First-principles data

## single Ta adatom at a close-packed step of Rh(100)
transition-state theory on RPBE with PBEsol's prefactor results
remark: the same calculation in r2SCAN+rVV10 missed its lab check on barriers
Γ_hop per path on the terrace at 25 °C: 1e-10 s⁻¹
Γ_hop per path on the terrace at 100 °C: 3.1e-06 s⁻¹
Γ_hop per path on the terrace at 250 °C: 0.40 s⁻¹
Γ_hop per path on the terrace at 400 °C: 270 s⁻¹